{"formula": "TiTaCN", "sg": "R3m", "case": "(11-20) surface, 6.1 Å film", "xc": "DFT-PBEsol", "vacuum work function [eV]": 3.89}
{"formula": "(10-11)-oriented A-type Y2O3 surface", "sg": "P-3m1, no. 164", "case": "16.6 Å film", "xc": "DFT-PBEsol", "IP [eV]": 1.92}
{"formula": "BiSbSeTe2", "sg": "Cm, no. 8", "case": "two-dimensional structure, 1 layer", "xc": "rVV10", "directional harmonic mean hole mass ⟨1/mh*⟩⁻¹ [m₀]": 0.496}
{"formula": "TaIr", "sg": "Pmma", "case": "Pb substituting for Ir (site 2 of 2), 1 in 12", "xc": "DFT-PBEsol", "substitution energy E_sub [eV]": 2.96}
{"formula": "TaSiGe", "sg": "P3_112, no. 151", "xc": "mBEEF", "calculated E_gap [eV]": 0.00, "measured": "TaSiGe (phase not stated): band gap 0 eV (metallic, no gap)"}
{"formula": "Ca2Cu7Al3", "sg": "P2/m, no. 10", "case": "Al-site Si (next to 2 Al and 6 Cu), 1 in 6", "xc": "hybrid DFT (HSE06)", "remark": "doubtful: it includes the strain energy of another functional's geometry", "substitution energy E_sub [eV]": -0.03}
{"formula": "MoCrC", "sg": "P3m1", "case": "(11-20) surface, 5.9 Å film", "xc": "DFT (r2SCAN)", "remark": "doubtful", "total magnetic moment per atom [μ_B/atom]": 0.39}
{"formula": "Mg3Zn4Cd2Se9", "sg": "Cm", "xc": "DFT (r2SCAN)", "directional harmonic mean hole mass ⟨1/mh*⟩⁻¹ [m₀]": 0.351, "energy of mixing ΔE_mix (reference states: MgCd2Se3 and MgZn2Se3, both in space group P3m1) [meV atom⁻¹]": -0.290}
{"formula": "(010)-oriented Sr2Ag2ZrS5 surface", "sg": "C2/m, no. 12", "case": "7.7 Å film", "xc": "DFT-PBEsol", "IP [eV]": 5.40}
{"formula": "ScInS2", "sg": "P6_3/mmc, no. 194", "case": "S-site Te, 1 in 16", "xc": "PET-OMat-S (machine-learned potential)", "substitution energy E_sub [eV]": 1.05}
{"formula": "FeCo4Ga3", "sg": "P4/mmm", "case": "neutral Co-on-Ga antisite (8-fold site), 32-atom cell", "xc": "r2SCAN+rVV10", "remark": "doubtful", "net spin magnetization integrated over the cell [Bohr magnetons]": 29.71}
{"formula": "Ti10SiGe", "sg": "C2/m, no. 12", "xc": "DFT-PBEsol", "N(E) within ~0.4 eV of EF [states/eV per atom]": 1.294, "energy of mixing ΔE_mix (reference states: Ti5Si and Ti5Ge, both in space group Cmmm) [meV atom⁻¹]": 1.423}
{"formula": "Mn2FeCoAl2", "sg": "P4mm, no. 99", "xc": "DFT (r2SCAN)", "remark": "doubtful: the cell isn't fully relaxed", "volume [Å3/atom]": 13.2}
{"formula": "GaAl3BAs5", "sg": "Imm2, no. 44", "xc": "HSEsol", "calculated E_gap [eV]": 1.42}
{"formula": "ZrPd6Ga", "sg": "P4/mmm", "case": "neutral Pd vacancy (next to 8 Pd and 4 Zr), 32-atom cell, from the pure elements", "xc": "r2SCAN+D3(BJ)-ATM", "E_form [eV]": 2.08}
{"formula": "Ba4LaO5", "sg": "I4, no. 79", "xc": "hybrid DFT (HSE06)", "N(E) within ~0.4 eV of EF [states/eV per atom]": 0.192}
{"formula": "Pb2CdSeTe2", "sg": "P3m1", "xc": "DFT-PBEsol", "bulk elastic modulus [GPa]": 51}
{"formula": "BaMgGa3", "sg": "I-4m2, no. 119", "xc": "PET-OMAD-S (machine-learned potential)", "C44 [GPa]": 35.46, "Poisson's ratio (Voigt–Reuss–Hill average)": 0.237, "longitudinal sound velocity vl (polycrystalline) [km s⁻¹]": 3.830, "polycrystalline shear wave velocity [km s⁻¹]": 2.249, "elastic Debye temperature θD [K]": 260.8}
{"formula": "TiMoMn4", "sg": "F-43m", "case": "Fe substituting for Mn, 1 in 16", "xc": "DFT (r2SCAN)", "N(E) within ~0.4 eV of EF [states/eV per atom]": 1.341}
{"formula": "Hf2ZrS4Se2", "case": "Zr-site Nb in a sheet, 1 in 4", "xc": "HISS", "remark": "doubtful", "calculated widest band gap in the vicinity of the Fermi level [eV]": 1.664}
{"formula": "Zr2SnMo3Se12", "sg": "P312, no. 149", "xc": "rev-vdW-DF2", "total magnetic moment per atom [μ_B/atom]": 0.04}
{"formula": "MgCu2SiSe4", "sg": "Pmn21", "case": "Sb substituting for Se (site 1 of 3), 1 in 16", "xc": "r2SCAN+rVV10", "remark": "doubtful: it includes the strain energy of another functional's geometry", "substitution energy E_sub [eV]": 2.08}
{"formula": "(110)-oriented Ba3Ga2 surface", "sg": "C2/c, no. 15", "case": "6.1 Å film", "xc": "DFT (r2SCAN)", "calculated E_gap [eV]": 0.00}
{"formula": "RhSeI", "sg": "P2_1/m, no. 11", "xc": "DFT (r2SCAN)", "calculated minimum direct band gap [eV]": 1.094}
{"formula": "Y9Al3N2", "sg": "P-3m1, no. 164", "case": "neutral Al-on-N antisite defect, 28-atom cell", "xc": "DFT-PBEsol", "N(E) within ~0.4 eV of EF [states/eV per atom]": 0.682}
{"formula": "AgSbHF5", "sg": "I4mm, no. 107", "xc": "SevenNet-0 (machine-learned potential)", "enthalpy of formation [eV/atom]": -1.60}
{"formula": "Nb2CoIr5", "sg": "I4/mmm, no. 139", "xc": "DFT (r2SCAN)", "enthalpy of formation [eV/atom]": -0.55}
{"formula": "Ru2Rh3Pt4", "sg": "C2/m, no. 12", "xc": "hybrid DFT (HSE06)", "N(E) within ~0.2 eV of EF [states/eV per atom]": 0.867}
{"formula": "WTiSiC3", "sg": "P3m1", "case": "(11-20) surface, 4.7 Å film", "xc": "hybrid DFT (HSE06)", "calculated minimum direct band gap [eV]": 0.280}
{"formula": "SnGe7Se7Te", "sg": "Pm, no. 6", "xc": "rVV10", "calculated widest band gap in the vicinity of the Fermi level [eV]": 0.692, "calculated HOMO-LUMO gap [eV]": 0.692}
{"formula": "(110)-oriented Ti7Nb3 surface", "sg": "C2/m, no. 12", "case": "13.0 Å film", "xc": "DFT-PBEsol", "E_surf [J m-2]": 2.12}
{"formula": "(100)-oriented W2CoPt surface", "sg": "I4/mmm, no. 139", "case": "9.4 Å film", "xc": "EV93", "N(E) within ~0.2 eV of EF [states/eV per atom]": 0.925}